{"formula": "Pb6C5Ge", "sg": "No. 157", "xc": "PBE+D3(BJ)", "average volume per atom [Å^3/atom]": 20.3}
{"formula": "lanthanum tantalate (LaTaO4)", "sg": "No. 115", "xc": "LDA", "calculated E_g (direct) [eV]": 2.413}
{"formula": "ordered MgZr0.5Ti0.5S3", "sg": "No. 146", "xc": "HSEsol", "calculated E_g (direct) [eV]": 2.280}
{"formula": "SrCaZrTiO6", "sg": "P-42c", "xc": "r2SCAN+D3(BJ)-ATM", "remark": "doubtful", "m_e* [mₑ]": 1.26}
{"formula": "KLaSiS4", "sg": "P21/m", "case": "-1% uniaxial strain along [100]", "xc": "MACE-MPA-0 (machine-learned potential)", "average volume per atom [Å^3/atom]": 26.7}
{"formula": "La2GeBr2", "case": "2D sheet, +2.4% biaxial strain in its plane", "xc": "LDA", "calculated E_g (direct) [eV]": 0.520}
{"formula": "RuAuGe2", "sg": "Pmn21", "xc": "PBEsol", "D(E) averaged from about 0.2 eV below to about 0.2 eV above E_F [states/eV per atom]": 0.328}
{"formula": "Pt3ZnO6", "sg": "No. 65", "case": "+1.5% uniaxial strain along [100], other dimensions held", "xc": "r2SCAN", "⟨d_NN⟩ [angstrom]": 2.026, "d_min(O–first shell) [angstrom]": 1.979, "longest O–neighbour distance in the first coordination sphere [angstrom]": 2.184}
{"formula": "AuCdSn2", "sg": "No. 164", "case": "-3% biaxial strain in the (10-10) plane", "xc": "PET-OMat-S (machine-learned potential)", "strain energy per atom [meV/atom]": 8.634, "average in-plane stress (tensile positive) [GPa]": -1.873}
{"formula": "β-lithium aluminide", "sg": "No. 227", "case": "+3% uniaxial strain along [001], other dimensions held", "xc": "PBE", "⟨d_NN⟩ [angstrom]": 2.780, "d_min(Li–first shell) [angstrom]": 2.780, "longest Li–neighbour distance in the first coordination sphere [angstrom]": 2.780}
{"formula": "RuNiGeSi", "sg": "No. 6", "case": "-2% biaxial strain in the (001) plane", "xc": "LDA", "remark": "doubtful", "D(E) averaged from about 0.2 eV below to about 0.2 eV above E_F [states/eV per atom]": 0.319}
{"formula": "Al2AsSb", "sg": "R3m", "case": "+2% biaxial strain in the (11-20) plane, other dimensions held", "xc": "HSE06@PBE", "calculated E_g (direct) [eV]": 0.705}